{"formula": "Pd2Ga3", "sg": "P63/mmc", "xc": "optB88-vdW", "remark": "doubtful: it includes the strain energy of another functional's geometry", "ΔEf [eV atom⁻¹]": -0.43}